First-principles data

Formula & Symmetry & Case & Functional & Remark & Result \\
\hline
Ni$_{4}$PtFe$_{3}$ & R$\bar{3}$m & - & HISS & doubtful: the run may have ended in a false, metastable or unconverged electronic or spin state & near-Fermi-level density of states (DOS, window half-width ≈ 0.4 eV) 0.281 states/eV per atom; spin polarisation near the Fermi level -45.07 %; largest on-site spin moment 3.352 μ_B \\
In$_{3}$Cu$_{2}$Y$_{3}$ & P31m & neutral In$_{\mathrm{Cu}}$, 24-atom cell & r²SCAN & - & near-Fermi-level density of states (DOS, window half-width ≈ 0.4 eV) 0.553 states/eV per atom \\
Cr3Si-type PtMo$_{3}$ & - & W$_{\mathrm{Mo}}$, 1 in 24 & rev-vdW-DF2 & - & near-Fermi-level density of states (DOS, window half-width ≈ 0.4 eV) 1.019 states/eV per atom \\
Sr3Cu2Fe2As4 & P-3m1 & neutral Sr vacancy (next to 6 As, 3 Cu and 3 Fe), 33-atom cell & HSE & - & near-Fermi-level density of states (DOS, window half-width ≈ 0.4 eV) 0.177 states/eV per atom; spin polarisation near the Fermi level 32.56 %; net spin magnetisation per cell 22.88 μ_B; largest on-site spin moment 3.529 μ_B \\
Al$_{2}$AuCa & Cmcm & Pb$_{\mathrm{Al}}$, 1 in 16 & r²SCAN & - & near-Fermi-level density of states (DOS, window half-width ≈ 0.4 eV) 0.279 states/eV per atom \\
Ga$_{2}$BaGe$_{2}$ & P$\bar{3}$m1 & - & HSE & - & near-Fermi-level density of states (DOS, window half-width ≈ 0.4 eV) 0.139 states/eV per atom \\
ZrCoSiGe & R3m & - & LDA (VWN) & - & near-Fermi-level density of states (DOS, window half-width ≈ 0.4 eV) 0.566 states/eV per atom \\
Fe$_{2}$La$_{2}$GeSi & P4mm & Ga$_{\mathrm{Si}}$, 1 in 4 & HISS+SOC & doubtful: the cells may be in different spin or electronic states, so their differences needn't come from the stated change & near-Fermi-level density of states (DOS, window half-width ≈ 0.4 eV) 0.576 states/eV per atom \\
AuAg12In2Sn & P4mm & - & r²SCAN & - & near-Fermi-level density of states (DOS, window half-width ≈ 0.4 eV) 0.281 states/eV per atom \\
Rh & - & Ru$_{\mathrm{Rh}}$, 1 in 27 & r2SCAN+rVV10 & - & near-Fermi-level density of states (DOS, window half-width ≈ 0.4 eV) 1.276 states/eV per atom \\
Sn$_{4}$Ga$_{3}$MgSr$_{2}$ & P$\bar{4}$m2 & neutral Sr$_{\mathrm{Sn}}$ (site 2 of 3), 30-atom cell & GGA-PBEsol & - & near-Fermi-level density of states (DOS, window half-width ≈ 0.4 eV) 0.392 states/eV per atom \\
CdAg & Pm$\bar{3}$m & Li$_{\mathrm{Ag}}$, 25% Li & rev-vdW-DF2 & - & near-Fermi-level density of states (DOS, window half-width ≈ 0.4 eV) 0.261 states/eV per atom \\
Ca3Ni4Si4 & I-43m & - & r²SCAN & - & near-Fermi-level density of states (DOS, window half-width ≈ 0.4 eV) 0.504 states/eV per atom \\
Ir$_{3}$Ti$_{3}$Si$_{2}$Ge & P$\bar{6}$ & - & MS-PBEl & - & near-Fermi-level density of states (DOS, window half-width ≈ 0.4 eV) 0.626 states/eV per atom \\
AlHf$_{2}$Ge$_{4}$ & P$\bar{4}$m2 & - & HSE & - & near-Fermi-level density of states (DOS, window half-width ≈ 0.4 eV) 0.224 states/eV per atom \\
Zr2TaSe6 & R-3 & - & LDA & - & near-Fermi-level density of states (DOS, window half-width ≈ 0.4 eV) 0.405 states/eV per atom \\